[DD-PBE0 on HSE06 geometries] rutile germania, point defect Au_Ge, charge -1, spin 1, about D2h symmetry, nucleus: Ge with 6 O at 1.82 to 1.94 Å, 2.92 Å from the atom with the most spin, mean of 2 alike (remark: the isotropic part lacks core polarization): isotropic component of the germanium-73 hyperfine tensor = 4.56 MHz, ⁷³Ge anisotropic hf coupling A_aniso (A∥ = A_iso + 2A_aniso) = -0.08 MHz
[binary-encounter-Bethe (BEB) theory on G0W0 levels//ωB97X-D3(BJ)] gaseous ZnH(OEt), name: ethoxohydridozinc (remark: not checked against measurements): σ_ion (total, electron impact, 70 eV) = 10.7 Å², σ_ion (total, electron impact, 100 eV) = 10.8 Å², σ_ion (total, electron impact, 200 eV) = 9.24 Å², σ_ion (total, electron impact, 500 eV) = 5.91 Å², σ_ion (total, electron impact, 1000 eV) = 3.75 Å²
[HSE06 on r2SCAN geometries] amorphous Ga2O3, Ga atom (bonded to 5 O; 3.69 Å from the defect) at an O vacancy (charge 0; the missing O was bonded to 3 Ga; nearest metals Ga at 1.6 Å, Ga at 1.8 Å, Ga at 2.1 Å, Ga at 3.1 Å and Ga at 3.3 Å) (remark: such values missed their lab check; a learned potential made the glass; the sign means little, as η is near 1): ⁷¹Ga quadrupolar coupling constant C_Q = -17.5 MHz
[PBEsol] wurtzite gallium(III) nitride (space group P6₃mc), point defect B_N, q = -1, spin S = 1/2 (remark: from a small supercell, whose images affect the defect strongly): shortest B–Ga distance around B (×2) = 1.97 Å, force constant k of the B–Ga stretch (2 nearest Ga atoms) = 10.4 eV/Å², distance between B and its 3rd closest Ga neighbor = 1.97 Å, k_stretch(B–Ga) for the 3rd nearest Ga = 11.2 eV/Å², d(B–Ga) for the 4th nearest Ga atom = 2.00 Å, bond-stretching force constant k between B and its 4th closest Ga atom = 8.5 eV/Å²
[r2SCAN molecular dynamics] initially bare Al(111), then modified (added F: 1.2 per nm²), recoil ejection of AlF from the surface, kick along the outward normal to the group AlF as a whole, which has 6 Al-Al bonds to the surface and whose Al lies 1.69 Å below the highest atom, 0.83 nm² cell at 0 K, one trajectory after a recoil of 2.57 eV: highest force resisting detachment of AlF from the surface = 1.39 eV/Å, vertical displacement of AlF at maximum force = 1.48 Å, AlF exit angle relative to the normal as it clears the surface = 2 deg, in-plane COM kinetic energy of the outgoing AlF as it escapes the surface = 0.00 eV, KE_rot + KE_vib of AlF as it clears the surface = 0.00 eV, total kinetic energy of the slab atoms at the moment the AlF comes clear = 0.09 eV
[optB88-vdW on rev-vdW-DF2 geometries] alpha-phase Al₂O₃ with a clean exposed (1-102) plane, ordered monolayer of the amine C12H27N (R-NH2 → RNH2*, R = dodecyl), packing density 4.11 molecules/nm², 1 per supercell (remark: this kind of calculation missed its lab check; such changes were mostly too negative): ΔWF upon coating (vacuum-level offset, band bending not included) = -2.19 eV
[LDA] polar orthorhombic (Pca21) ZrO2 with uncompensated vacancies on 3.12% of the O sites, clamped to the polar phase's (001) plane at 0% biaxial strain, in its own lowest orientation, Zr32O62 cell (remark: not checked against measurements): shortest lattice parameter of the pseudocubic cell = 5.015 Å, middle pseudocubic lattice parameter = 5.017 Å, long-axis lattice parameter of the pseudocubic cell = 5.212 Å
[BEEF-vdW on rescaled rev-vdW-DF2 geometries] I in place of one Si atom 0.7 Å below the Si/Ti-terminated TiSi(210) surface, axes b < c < a, I relaxes off the site (remark: the same calculation in rev-vdW-DF2 missed its lab check on pure metals): formation energy of substitutional I on the Si site relative to HI(g) − 1/2 H₂(g) and Si(s) = 0.24 eV, energy of segregation from the corresponding site 5.0 Å deep to this site (negative if favorable) = -3.89 eV
[RPBE ΔSCF on r2SCAN+rVV10 geometries] bare Co(0001), C atom (bonded to 3 H and S) of intact adsorbed MeSO3H, coverage 1.19 per nm² (remark: not checked against measurements; at best metastable, as a reacted form is lower): core-level C 1s binding-energy shift (relative to C bonded to 3 H and S in gaseous MeSO3H, after adding the adsorbate-free surface's work function) = -1.61 eV
[r2SCAN on HSE06 geometries] monoclinic zirconium dioxide, nearest-neighbor La_Zr–N_O pair, charge +1, spin 1/2, on the O site with 3 Zr at a mean 2.09 Å, about C1 symmetry, nucleus: N with 1 O at 1.38 Å, 2 Zr at 2.18 to 2.31 Å and 1 La at 2.94 Å, part of the defect and with the most spin (remark: in a test radical the isotropic part was over 25% off the all-electron value): ¹⁴N Fermi contact hyperfine constant = 55.7 MHz, dipolar hyperfine coupling T of ¹⁴N (A∥ = A_iso + 2T) = 39.8 MHz
[G0W0 from r2SCAN + r2SCAN relaxation energies] YAl3N4 (space group Cm), Pd on Al's site, an ordered alloy, on the 2a site with 4 N neighbours at a mean 1.95 Å (remark: less sure for a partly filled d or f shell; an unsure finite-size correction; the host's gap may be too narrow; not converged with the cell's size; not checked against measurements): (+3/+2) charge transition level above the VBM = 0.51 eV
[r2SCAN] cubic calcium fluoride, nearest-neighbor O_F–O_F pair, charge 0, D2h symmetry, atom: one of the defect's two O, with 1 O and 4 Ca as neighbours: on-site force constant along the stiffest axis (all other atoms fixed) = 19.6 eV/Å², middle eigenvalue of the on-site force-constant matrix with all other atoms held fixed = 11.5 eV/Å², on-site force constant along the softest direction (all other atoms fixed) = 2.98 eV/Å²